DFT results

r2SCAN meta-GGA predicts that Al2GeSe (#122) has a calculated direct gap Eg^dir of 1.72 eV.

HSE06, as a correction to r2SCAN+rVV10 gives the (100) surface of CaYAlO4 (I4mm) a HSE06 ionisation potential (IP) of 5.70 eV and an EA (HSE06, most stable surface) of 0.57 eV.

r2SCAN meta-GGA predicts that Mg_i in NaGaO2 (#61) has an interstitial magnesium binding energy of -1.61 eV, an insertion voltage for a single Mg atom of -0.81 V, a change in cell volume induced by one extra magnesium atom of 19.2 Å³ and a change in total cell magnetisation on addition of one magnesium atom of 0.00 μ_B.

r2SCAN meta-GGA gives βII-Li2MnSiO4 a mass density of 3.20 g/cm³, a ΔE vs. competing phases of -23 meV atom⁻¹ and an E_coh of 5.35 eV/atom.

RPBE gives a (210)-oriented ZrMoGe surface (#62) (remark: on (210), next to Mo and Zr) an activation barrier Ea for N2(ads) dissociation calculated with the RPBE functional of 0.88 eV and a RPBE energy of N2 fragments coadsorbed on neighboring sites of -1.36 eV.

r2SCAN meta-GGA gives a neutral Nb vacancy in GdNbO4 (C2/c) a net magnetic moment of the vacancy supercell relative to the pristine supercell of 1 μ_B.

r2SCAN+rVV10 predicts that K2Ba8O8(O2) (P1) has a rigidity modulus of 25 GPa and an elastic modulus (E) of 64 GPa.

r2SCAN meta-GGA predicts that a (110)-oriented trirutile-type NiSb2O6 surface has an adsorption energy of the undissociated N2 molecule with the r²SCAN meta-GGA of -0.28 eV.

r2SCAN meta-GGA gives TaIr (#51) a bulk elastic modulus of 292 GPa.

r2SCAN meta-GGA gives interstitial S in TaW7 (P4/mmm) an interstitial sulfur binding energy of -4.64 eV, a change in cell volume induced by one extra sulfur atom of 20.7 Å³ and a change in total cell magnetisation on addition of one sulfur atom of 0.00 μ_B.

r2SCAN meta-GGA gives a (101)-oriented ScRhAl surface (#62) a vacuum work function of 3.67 eV.

r2SCAN+rVV10 predicts that Pd2Sb (#36) has an average volume per atom of 17.3 Å³/atom.

r2SCAN+rVV10 predicts that CuC2N4H3 (P21/c) has a mass density of 2.69 g/cm³, a ΔE vs. competing phases of 147 meV atom⁻¹ and an E_coh of 4.60 eV/atom.

r2SCAN meta-GGA gives a (001)-oriented ScVGe surface (#139) (remark: on (001), next to Ge and Sc) a dissociation barrier of adsorbed H2 (r2SCAN) of 0.86 eV, a r2SCAN activation energy for H2 dissociation from the gas phase of 0.725 eV and a r2SCAN transition-state energy for H2 dissociation of 0.73 eV.

r2SCAN meta-GGA predicts that CrCoPt2 (P4/mmm) has a bulk elastic modulus of 197 GPa.

r2SCANh gives Ag16Zn8TiSi7Se32 (#82) an average volume per atom of 24.2 Å³/atom.

r2SCAN meta-GGA predicts that a (111)-oriented ZrCuCd surface (#63) has a surface energy σ of 1.34 J/m^2.

r2SCAN meta-GGA gives a (20-21)-oriented CaCu5 surface (#191) a surface energy σ of 1.34 J/m^2.

r2SCAN meta-GGA predicts that the (112) surface of NiIr3 (I4/mmm) (no spin) has a vacuum work function of 5.42 eV.

r2SCAN meta-GGA gives ordered CdSn0.5Ge0.5P2 (#82) a bulk elastic modulus of 69 GPa.

r2SCAN meta-GGA gives a (001)-oriented Sc6Co5 surface (#71) a surface energy σ of 1.52 J/m^2.

r2SCAN+D4 predicts that La4Ir2NCl (R-3m) (no spin) has a mass density of 8.31 g/cm³ and a DOS at EF of 0.781 per eV per atom.

r2SCAN meta-GGA predicts that the (010) surface of MnSc7V8O32 (P1) has a surface energy σ of 0.46 J/m^2.

the study of doping limits (r2SCAN+rVV10, against HSE06's band edges) gives hexagonal GeSb4Te7 an n-type doping limit below the conduction band minimum of 0.532 eV and a p-type doping limit above the VBM of -0.08 eV.

the Bethe-Salpeter equation (on r2SCAN's bands) gives palmierite-type Sr3V2O8 (gap: HSE06) an Eb^BSE (lowest singlet exciton) of 2.161 eV, an energy difference ΔE between the first non-dark singlet state and the lowest singlet state of 92 meV and an exciton singlet–triplet splitting of 340.5 meV.

r2SCAN meta-GGA predicts that a (001)-oriented Dy2ThGa4 surface (#71) has a vacuum work function of 2.74 eV.

r2SCAN+rVV10 gives a (101)-oriented Ag2CdSiTe2Se2 surface (#5) a surface energy σ of 0.41 J/m^2.

r2SCAN+D4 gives a (001)-oriented V2O2(OH)3 surface (#8) (remark: may be polar) a surface energy σ of 0.65 J/m^2.

r2SCAN meta-GGA predicts that CuCdIn4 (#124) has a rigidity modulus of 17 GPa and an elastic modulus (E) of 45 GPa.

r2SCAN+rVV10 predicts that La3PtI3 (#214) has a magnetization M of 0.00 Bohr magnetons per atom.

Measurements on AlAs (F-43m) find an ionisation energy of 6 eV and an electron affinity of 3.5 eV (300 K). HSE06, as a correction to r2SCAN+rVV10 predicts that a (110)-oriented zinc-blende AlAs surface (#216) has a HSE06 ionisation potential (IP) of 5.78 eV and a HSE06 electron affinity of 3.70 eV.

r2SCAN meta-GGA gives Zr2Cu2In (P4/mbm) (no spin) an E_form of -0.32 eV/atom.